Y16Se16F15 in Pm by DFT (r2SCAN) -> mean Bader charge (Y) 2.12 e, mean Bader charge (Se) -1.34 e, mean Bader charge (F) -0.84 e
Mg5Pt4Ag in P4/mmm by DFT (r2SCAN) -> mean Bader charge (Mg) 1.61 e, mean Bader charge (Pt) -1.73 e, mean Bader charge (Ag) -1.15 e
Y3Au2Zn2Si4 in Immm by DFT (r2SCAN) -> mean Bader charge (Y) 1.69 e, mean Bader charge (Au) -0.91 e, mean Bader charge (Zn) -0.63 e, mean Bader charge (Si) -0.50 e
C18H10F4I2OS in P-1 by r2SCAN+rVV10 -> mean Bader charge (C) 0.08 e, mean Bader charge (H) 0.08 e, mean Bader charge (O) -1.32 e, mean Bader charge (S) 1.33 e, mean Bader charge (I) 0.27 e, mean Bader charge (F) -0.68 e
LiTlCdTe2 in C2/m by r2SCAN+rVV10 -> mean Bader charge (Li) 0.88 e, mean Bader charge (Tl) 0.51 e, mean Bader charge (Cd) 0.54 e, mean Bader charge (Te) -0.96 e
EuRhAl4Si2 in P4/mmm by DFT (r2SCAN) -> mean Bader charge (Eu) 1.29 e, mean Bader charge (Rh) -4.34 e, mean Bader charge (Al) 1.75 e, mean Bader charge (Si) -1.98 e
C10H10MnN8O6 in P-1 by r2SCAN+rVV10 -> mean Bader charge (Mn) 1.57 e, mean Bader charge (C) 1.07 e, mean Bader charge (O) -1.28 e, mean Bader charge (N) -1.09 e, mean Bader charge (H) 0.42 e
Sc4Rh2Pt in R-3m by DFT (r2SCAN) -> mean Bader charge (Sc) 1.52 e, mean Bader charge (Rh) -2.12 e, mean Bader charge (Pt) -1.85 e
ScPuBr4 in P-1 by r2SCAN+rVV10 -> mean Bader charge (Sc) 1.51 e, mean Bader charge (Pu) 1.45 e, mean Bader charge (Br) -0.74 e
Pr2Mo4O15 in P-1 by DFT (r2SCAN) -> mean Bader charge (Pr) 2.37 e, mean Bader charge (Mo) 2.77 e, mean Bader charge (O) -1.06 e
Pd2AsO6 in P42/mnm by DFT (r2SCAN) -> mean Bader charge (Pd) 1.51 e, mean Bader charge (As) 2.73 e, mean Bader charge (O) -0.96 e
ScHf3Zr3N8 in R-3m by DFT (r2SCAN) -> mean Bader charge (Sc) 1.83 e, mean Bader charge (Hf) 2.23 e, mean Bader charge (Zr) 2.13 e, mean Bader charge (N) -1.86 e